Simulation summary

r2SCAN+rVV10 run on Bi2SbTe3Y6(0 0 1) surface (C2/m), terminated by half a plane of Te over Y and Bi finished: surface energy σ = 1.2 J m-2
r2SCAN+rVV10 run on La3SnN2 (lanthanum tin nitride) (Pmmn), (0 1 1)-oriented surface, terminated by Sn over La2N finished: surface energy σ = 1.0 J m-2
r2SCAN run on BaMn2Sn2 (I4/mmm), (101) surface, ending in Sn over Mn finished: surface energy σ = 1.0 J m-2
r2SCAN run on Bi2ILaO4(1 0 2) surface (P4/mmm), terminated by O over O and LaBi2I finished: surface energy σ = 0.5 J m-2